Calculations on the reaction O-[C6H11]* + MoO2Cl2 → O-MoOCl2(O[C6H11])* at a full inhibitor layer of 3-hexyne (bound by hexyne + H* → C6H11*; 2.7 per nm²) on amorphous MoO3 with an OH density of 4.1 nm⁻², as a model of native Mo oxide (surface cell area 1.46 nm², p = 10 Pa) with transition-state theory on r²SCAN+rVV10 (remark: not checked against measurements; one patch of a glass that a learned potential made; the product can fall back, so it assumes a further step that takes 1 s; with estimated vibrations) yield a lg(r_net / s⁻¹) per site, competing pathways excluded, T = 250 °C of -5.8, a lg(r_net / s⁻¹) per site, competing pathways excluded, T = 400 °C of -7.6 and a lg(r_net / s⁻¹) per site, competing pathways excluded, T = 550 °C of -8.8.